{"compound": "NpIBr6", "space_group": "C2/m", "method": "r²SCAN+rVV10", "average QTAIM atomic volume of Np [Å3]": 18.5, "average QTAIM atomic volume of I [Å3]": 46.8, "average QTAIM atomic volume of Br [Å3]": 37.5}
{"compound": "Y6Ge2AsSe3", "space_group": "C2/m", "method": "r²SCAN+rVV10", "DOS at E_F [per eV per atom]": 0.17}
{"compound": "LaMgON", "space_group": "Pca21", "method": "DFT (r2SCAN)", "effective mass of holes in the c direction [mₑ]": 0.38, "m_h* (∥ a) [mₑ]": 3.2, "hole effective mass along [010] [mₑ]": 7.6}
{"compound": "CdFe2PaO6", "space_group": "P1", "method": "r²SCAN+U", "energy above the convex hull [meV atom⁻¹]": 83, "density [g/cm3]": 7.38, "formation energy per atom including spin-orbit coupling [eV per atom]": -2.328}
{"compound": "MnIn2SeS3", "space_group": "P1", "method": "r²SCAN+rVV10", "Mn 3d PDOS per atom integrated over occupied states": 5.3, "normalized first moment of the occupied Mn 3d projected density of states about the VBM [eV]": -2.40, "In 5s PDOS per atom integrated over occupied states": 1.0, "normalized first moment of the occupied In 5s projected density of states about the VBM [eV]": -6.37, "In 5p PDOS per atom integrated over occupied states": 1.6, "Se 4p PDOS per atom integrated over occupied states": 4.6}
{"compound": "NiMnSbO6", "space_group": "P-31c", "method": "hybrid DFT (HSE06)", "theoretical E_gap [eV]": 0.0}
{"compound": "FrCeCl5", "space_group": "Immm", "method": "r²SCAN+U", "shortest Ce–Cl distance [Å]": 2.57, "shortest Fr–Cl distance [Å]": 3.84}
{"compound": "BiAl2Se4", "space_group": "P4/nnc", "method": "r²SCAN+rVV10", "bulk modulus B [GPa]": 26}
{"compound": "ordered Ba0.75Sr0.25Zn", "space_group": "P4/mmm", "method": "DFT (r2SCAN)", "real dielectric function ε_1(633 nm)": -4.7, "imaginary part of the dielectric constant at a wavelength of 633 nm": 12}
{"compound": "Na2PtH8", "space_group": "C2/m", "method": "r²SCAN with spin–orbit coupling", "spin splitting of the valence band [meV]": 0.00, "VB spin-splitting coefficient α [eV Å]": 0.00, "conduction-band spin splitting Δ_c [meV]": 0.00, "spin-splitting coefficient α_CB [eV Å]": 0.00}
{"compound": "Sr2NiRuIn4", "space_group": "Amm2", "system": "Mössbauer hyperfine parameters of 99Ru", "method": "DFT (r2SCAN)", "ruthenium isomer shift referenced to metallic ruthenium [mm/s]": -0.47, "Ru Mössbauer quadrupole coupling constant e²qQ [mm/s]": -0.32, "electric field gradient V_zz at Ru [×10²¹ V/m²]": -4.16, "electric field gradient asymmetry η at the ruthenium nucleus": 0.64}
{"compound": "TlMnInBr4", "space_group": "P21/m", "method": "r²SCAN+U+rVV10", "mean combined spin moment of each Mn atom and the polarization it induces [μ_B]": 5}
{"compound": "YbNiAl2", "space_group": "Cmcm", "method": "DFT (r2SCAN)", "bandwidth of hyperbolic dispersion [eV]": 0.00, "mean interband ε″ (800–2500 nm)": 33}
{"compound": "Hf3ZnC2", "space_group": "P63/mmc", "method": "DFT (r2SCAN)", "bulk modulus B [GPa]": 154}
{"compound": "TlCe(SO4)2", "space_group": "R-3m", "method": "hybrid DFT (HSE06)", "theoretical E_g (direct) [eV]": 4.85}
{"compound": "Ca3Ag2Ga9", "space_group": "Immm", "method": "DFT (r2SCAN)", "ρλ along the worst axis [×10⁻¹⁶ Ω m²]": 48.5}
{"compound": "Ti2CrNi9", "space_group": "P4/mmm", "method": "DFT (r2SCAN)", "average QTAIM atomic volume of Ti [Å3]": 8.8, "average QTAIM atomic volume of Cr [Å3]": 9.8, "average QTAIM atomic volume of Ni [Å3]": 12.0}
{"compound": "Ba2Y(CO3)2F3", "space_group": "Pbcn", "method": "hybrid DFT (HSE06)", "theoretical E_gap [eV]": 7.4}
{"compound": "Cs2CuFeBr6", "space_group": "I4/mmm", "method": "r²SCAN+U+rVV10", "average volume per atom [Å³/atom]": 29}
{"compound": "Y3Zn8Ga3", "space_group": "Immm", "method": "DFT (r2SCAN)", "real dielectric function ε_1(633 nm)": -6.8, "imaginary part of the dielectric constant at a wavelength of 633 nm": 21}
{"compound": "ScNiAl2", "space_group": "Cmcm", "method": "DFT (r2SCAN)", "theoretical E_gap [eV]": 0.0}
{"compound": "K2ReN3", "space_group": "Cmcm", "method": "DFT (r2SCAN)", "energy separation between the two highest valence bands [eV]": 0.00}
{"compound": "Ca4LaPd5", "space_group": "P4/mmm", "method": "DFT (r2SCAN)", "intraband plasma frequency [eV]": 4.29, "root-mean-square Fermi velocity [×10⁵ m/s]": 7.18, "ρ_0λ product [×10⁻¹⁶ Ω m²]": 21.1, "lowest Drude plasma frequency [eV]": 4.06, "largest principal plasma frequency [eV]": 4.40, "resistivity–mean free path product along the best axis [×10⁻¹⁶ Ω m²]": 19.7}
{"compound": "HfNiAs", "space_group": "P-6m2", "method": "DFT (r2SCAN)", "σ_abs/V for a small spherical nanoparticle in water at λ = 400–700 nm [μm²/μm³]": 13, "σ_abs/V for a small spherical nanoparticle in water at λ = 700–1350 nm [μm²/μm³]": 5.9}